Ir5TaTi4 (P4/mmm, #123), iridium-193 Mössbauer spectra by DFT (r2SCAN) => mean IS (vs. metallic Ir) 1.23 mm/s
PtIr4Rh7 (P-1, #2), iridium-193 Mössbauer spectra by DFT (r2SCAN) => mean IS (vs. metallic Ir) 0.50 mm/s